1. bare RuAl(110), surface Ru atom (bonded to 6 Al and 4 Ru, and to O and N of the adsorbate; 0.1 Å above the adsorbate-free surface's top heavy atom) beside intact adsorbed Co(CO)3(NO), coverage 1.00 per nm²: r2SCAN+rVV10 (remark: at best metastable, as a reacted form is lower) smallest bonded Ru–Al distance 2.56 Å, max. Ru-Al bond distance 2.71 Å, shortest Ru-Ru bond distance 2.90 Å, longest Ru–Ru bond length 3.08 Å, Ru–O(ads) bond length 2.13 Å, Ru–N(ads) bond length 2.21 Å
2. scission of surface-bound RhCl(PF3)2 into surface-bound RhCl(PF3) and PF3 on Rh(111) predosed with H to 5.1 atoms/nm², supercell area of 1.57 nm²: RPBE//rev-vdW-DF2 (remark: it may split as it lands) energy barrier for the surface reaction from the adsorbed initial state 0.26 eV
3. a-Ga-Zn-O (cation ratio Ga:Zn = 1:1), O atom (neighbours Ga at 1.84 Å (which has 4 O), Zn at 1.90 Å (3 O), Zn at 1.93 Å (4 O); 2.9 Å from the defect) at an O vacancy (charge +1; the missing O was bonded to 1 Ga and 2 Zn; nearest metals Ga at 1.6 Å, Zn at 1.9 Å, Zn at 1.9 Å, Zn at 3.4 Å and Zn at 3.5 Å): HSE06 on r2SCAN geometries (remark: not checked against measurements; a learned potential made the glass; this form is never the stable one in HSE06) ¹⁷O isotropic hyperfine coupling constant -48.5 MHz, ¹⁷O hyperfine coupling A$_{xx}$ (smallest-magnitude principal value) -42.4 MHz, intermediate-magnitude principal component of the oxygen-17 hyperfine interaction -43.0 MHz, principal value of A(¹⁷O) with the largest magnitude -60.0 MHz
4. appearance of Bi⁺ from gas-phase BiBr under electron impact (co-products: Br + 2 e⁻): B2GP-PLYP-D3(BJ)//ωB97X-D3(BJ) (remark: not checked against measurements; an atom's spin-orbit lowering may be too small) thermodynamic threshold (T = 0 K) 9.88 eV
5. gaseous MoO(acac), name: (acetylacetonato)oxomolybdenum: ωB97X-D3(BJ) (remark: a ground state's spin is unsure) zero-point energy correction 3.166 eV
6. wurtzite GaN doped with 33.3% In on the cation sites, stress-free, one quasi-random Ga32In16N48 cell, single domain: r2SCAN (remark: the same calculation in r2SCAN+rVV10 missed its lab check) piezoelectric charge constant d33 4.0 pm/V, piezoelectric charge constant d31 -2.0 pm/V, piezoelectric charge constant d15 -4.3 pm/V, d$_{33,f}$ with in-plane substrate clamping, along c 2.81 pm/V
7. H loss from cyclo[C(CHCH$_{3}$)CHCHCHCH]* to the surface, giving cyclo[C(CHCH$_{2}$)CHCHCHCH]* + H*, on Al/Co-terminated CoAl(110): r2SCAN+rVV10//rev-vdW-DF2 (remark: the same calculation in rev-vdW-DF2 missed its lab check; the slab's lower magnetic state isn't used) energy barrier for the surface reaction from the adsorbed initial state 0.18 eV, E$_{TS}$ relative to the gas-phase reactant -2.64 eV
8. non-crystalline Si$_{2}$N$_{2}$O, reaction Si-N + H2 → Si-H + H-N of one molecule with one Si-N bond, at one 1.75 Å bond picked as typical, with the attacked Si bonded to 1 O and 3 N, and the leaving N to 3 Si at angles of 119° and 132° to the bond: rev-vdW-DF2 on r2SCAN+rVV10 geometries (remark: not checked against measurements; a learned potential made the glass) energy of the unreacted molecule adjacent to the bond vs. the isolated molecule and guest-free glass 0.47 eV
9. zinc-blende GaSb [F-43m], Ge on Sb's site, charge -1, no free-carrier scattering, 1e20 defects/cm³: PBEsol (partly with r2SCAN force constants) + T-matrix and Boltzmann transport (remark: the same calculation in r2SCAN missed its lab check on dopants that give free carriers; the defect's scattering is probably a little low; the host's gap nearly or wholly closes in this functional) phonon thermal conductivity at 200 K 39.6 W/m·K, phonon thermal conductivity at 400 K 18.4 W/m·K, phonon thermal conductivity at 600 K 11.2 W/m·K
10. gaseous FeBr(CO)2, name: bromodicarbonyliron: CCSD(T)//ωB97X-D3(BJ) (remark: not checked against measurements) vertical photodetachment energy of the anion 2.63 eV
11. Os [P63/mmc], free-standing 1.51 nm thick (0001) film, 7 atomic layers: RPBE on rescaled r2SCAN geometries (remark: not checked against measurements) energy per atom relative to the bulk crystal at 0 K 0.326 eV atom⁻¹, excess energy normalized by the nominal surface area at 0 K 2.77 J/m²
12. wurtzite Ga$_{0.75}$Sc$_{0.25}$N doped with 4.17% B on the cation sites, stress-free, one quasi-random Ga34Sc12B2N48 cell: PBEsol (remark: not checked against measurements) cell length a 3.244 Å, unit-cell parameter c 5.147 Å
13. clean Si(001)-(2×1) surface, band of the symmetric B-H stretch of BH2 bonded to two Ge (one mode per cell) at the reacting site after the step BH3(g) → BH2* + H* (at the two atoms of one dimer (bare Ge and bare Ge)), 2.4 nm² cell: r2SCAN+rVV10 (remark: not checked against measurements; this method's intensities are noisy on Si and Ge, and weak ones by twofold or more; the product may have lower forms) I$_{IR}$ per cell (E ⊥ surface) 19 km/mol
14. amorphous SiO$_{2}$ surface bearing 4.1 OH groups per nm², reaction O-H* + Ru(C6H6)(chd) → O-Ru(C6H6)(chd·H)* (Ru(C6H6)(chd) = (benzene)(1,3-cyclohexadiene)ruthenium), 1.45 nm² cell, gas at 10 Pa: transition-state theory on r2SCAN+rVV10 (remark: this method missed its lab check on sticking probabilities; a lower path may exist; one patch of a glass that a learned potential made; the product can fall back, so it assumes a further step that takes 1 s; the slab has a lower form) log10 of the net turnover frequency in s⁻¹ at 150 °C, neglecting competing reactions 0.0, log10 of the net turnover frequency in s⁻¹ at 250 °C, neglecting competing reactions -3.0, log10 of the net turnover frequency in s⁻¹ at 350 °C, neglecting competing reactions -4.9, log10 of the net turnover frequency in s⁻¹ at 450 °C, neglecting competing reactions -6.3
15. F on O's site in amorphous In-Ga-Zn oxide (In:Ga:Zn = 5:1:3), Fermi level at the conduction band minimum, against ½F2 and ½O2: DD-PBE0 (remark: a learned potential made the glass; not checked against measurements; some sites trap no further electrons; some of its traps are shallow in r2SCAN, and may ionise in a larger cell) standard deviation of the site-dependent formation energy for the charge state q = -1 0.68 eV
16. Mg-doped m-HfO$_{2}$ (P21/c), 6.25 cat% Mg, with 3.12% compensating O vacancies, stress-free, one quasi-random Hf30Mg2O62 cell: r2SCAN mean static relative permittivity at constant strain 16.9, smallest principal static relative permittivity, strain-clamped 14.6, middle principal static relative permittivity at fixed strain 17.5, largest eigenvalue of the static dielectric tensor at fixed strain 18.5
17. the gas-phase reaction Si(OiPr)4 + HF → SiF(OiPr)3 + iPrOH: transition-state theory on r2SCAN-D4//PBE0-D3(BJ) (remark: not checked against measurements; the barrier from the reactants' complex may be much higher) log10 k$_{eff}$ (s⁻¹) per molecule at 100 Pa co-reactant pressure and 200 °C -2.2, log10 k$_{eff}$ (s⁻¹) per molecule at 100 Pa co-reactant pressure and 300 °C -1.4, log10 k$_{eff}$ (s⁻¹) per molecule at 100 Pa co-reactant pressure and 400 °C -0.8
18. the intermediate in the aqueous cleavage of the Si-H bond of SiH(SiH3)2-H (a cluster model of silicon) by OH⁻, 1 further explicit water, etchant at 1 mol/L, associative path; at this point: adduct: ωB97M-V/SMD//B3LYP-D4 Si-H WBO (bond to leaving group) 0.88, charge of the central Si in Knizia's intrinsic atomic orbital scheme 0.57 e, leaving H atom charge (IAO) -0.19 e, Wiberg bond order of the new Si–O bond 0.43
19. alpha-Si3N4 [P31c], interstitial Pt: DD-RSH-CAM Pt–N nearest-neighbour bond length for charge +3 2.11 Å, Pt–N nearest-neighbour bond length for charge +2 2.12 Å, Pt–N nearest-neighbour bond length for charge +1 2.19 Å, Pt–N nearest-neighbour bond length for charge 0 2.16 Å, Pt–Si nearest-neighbour bond length for charge -2 2.33 Å, Pt–Si nearest-neighbour bond length for charge -4 2.35 Å
20. amorphous In$_{2}$O$_{3}$ (a-In$_{2}$O$_{3}$), O atom (bonded to 4 In at 2.11 to 2.22 Å), defect-free, quenched sample 4: r2SCAN (remark: such values missed their lab check; a learned potential made the glass) oxygen-17 quadrupolar coupling C_Q -2.02 MHz, η$_{Q}$ 0.73
21. AgLi [I4$_{1}$/amd], r2SCAN structure: HSE06 (remark: the lattice has imaginary phonons at 295 K in one or more functionals) ρ₀λ product along a (constant mean free path approximation) 10.5 ×10⁻¹⁶ Ω m², resistivity–mean free path product for transport along c, constant-λ approximation 10.7 ×10⁻¹⁶ Ω m², resistivity × mean free path (constant MFP, based on direction-averaged conductivity) 10.6 ×10⁻¹⁶ Ω m²
22. α-AlF$_{3}$, substitutional yttrium on the aluminum site: r2SCAN Y–F nearest-neighbour bond length for charge +1 2.09 Å, distance of the Y atom from the lattice site, charge +1 0.08 Å, Y–F nearest-neighbour bond length for charge 0 2.11 Å, distance of the Y atom from the lattice site, charge 0 0.00 Å
23. tetragonal P42/nmc Hf$_{0.5}$Zr$_{0.5}$O$_{2}$ with Al and Ta substituting 6.25% and 6.25% of the cations, respectively, stress-free, one quasi-random Hf14Zr14Al2Ta2O64 cell: r2SCAN+rVV10 (remark: the tetragonal cell is distorted, and is tetragonal only on average) ρ 8.115 g/cm³, effective polar phonon frequency 246 cm-1
24. isolated TiO$_{2}$(100) slab of 8 cation layers cleaved from bulk anatase (I41/amd), 2×1 cell, with 7 H2O taken up on each face per 72 Å² cell: PBEsol on r2SCAN+rVV10 geometries (remark: the same calculation in r2SCAN+rVV10 missed its lab check) surface energy (mean of both faces, relative to the crystal and free H2O at 0 K) -0.65 J/m², adsorption energy per H$_{2}$O relative to the bare film (negative if favorable) -0.861 eV